DFT results

MgCd₃Se₄ (space group #160); DFT-PBEsol (remark: doubtful); mean electronic dielectric constant ε_∞ 6.963; zero-frequency electronic refractive index (directional average) 2.639
BaNi₃ (space group #166), +2% [0001] uniaxial strain; OFR2; near-Fermi-level density of states (DOS, window half-width ≈ 0.2 eV) 0.897 states/eV per atom; avg. Fermi velocity v_F 2.878 10⁵ m/s; E_strained − E_unstrained 2.484 meV atom⁻¹; uniaxial tensile stress (negative in compression) 2.435 GPa
Y₂NiGa (space group #123); MACE-MPA-0 (machine-learned potential); volume per atom 21.4 Å³/atom
Hf₄Nb₄AlIn (space group #65); DFT-r2SCAN; density 10.34 g/cm^3; average nearest-neighbor distance 2.914 Å; lattice parameter a 4.832 Å; unit-cell edge length b 16.88 Å; unit-cell edge length c 4.832 Å; average nearest-neighbor distance at the 8-coordinate Al site 2.997 Å
YAgZn (space group #187); DFT-r2SCAN; (ρλ)_c 9.390 10⁻¹⁶ Ω m²
SrInZn₂Ga (space group #44); DFT-r2SCAN; enthalpy of formation -0.39 eV/atom
HfCo₂Ag (space group #123); BLYP; volume per atom 15.1 Å³/atom
ZrMo₂O₈ (space group #15), -2% [100] uniaxial strain; DFT-HSE06; calculated minimum direct band gap 4.455 eV
HfTa₂NbC₄ (space group #47), at the lattice parameters of VTa₂NbC₄; DFT-PBEsol; near-Fermi-level density of states (DOS, window half-width ≈ 0.2 eV) 0.294 states/eV per atom
SnSi₃ (space group #8), (001) in-plane biaxial strain of +3%; DFT (LDA); volume per atom 23.4 Å³/atom
SrCaPI (space group #160); DFT-HSE06; volume per atom 32.3 Å³/atom
Li2LaBiSe3S (space group Pm); DFT-PBEsol; K_0 39 GPa
Pt₂CoIn (space group #123); DFT-PBEsol (remark: without LO-TO splitting); highest Γ-point phonon frequency 206 1/cm
ZrAuGa (space group F-43m); DFT-HSE06 (remark: without LO-TO splitting); highest Γ-point phonon frequency 198 1/cm
Ca3In2Ga (space group Cmmm); DFT-PBEsol; isotropic aggregate V_P 3.928 km/s; transverse acoustic velocity v_T in polycrystalline form 2.220 km/s; Debye temperature Θ_D from the average sound velocity 247.9 K
VRh (space group #221), at the lattice parameters of VCo; DFT-HSE06; near-Fermi-level density of states (DOS, window half-width ≈ 0.2 eV) 0.662 states/eV per atom; degree of spin polarisation around E_F 72.85 %; largest single-site spin moment (m_max) 1.639 μ_B